At the r2SCAN+U level, PuYK₂O₆ [Fm3̄m] shows a size of the spin moment per plutonium atom with spin-orbit interaction included of 1.13 μB.
At the r2SCAN level, LaIrBN [P4/nmm] shows an interband ε2 averaged over 800–2500 nm of 8.0.
At the r2SCAN level, Sn₂RhCoTi₂Li₂ [P4̄m2] shows a distance between the nearest cobalt and tin atoms of 2.64 Å, a distance between the nearest lithium and tin atoms of 2.64 Å, a distance between the nearest lithium and titanium atoms of 2.65 Å and a distance between the nearest titanium and rhodium atoms of 2.69 Å.
According to r2SCAN, InAg₂Ba₃ [Cmmm] has a dip position in the reflection spectrum of 570 nm and a reflectance at the local minimum of the reflection spectrum of 35 %.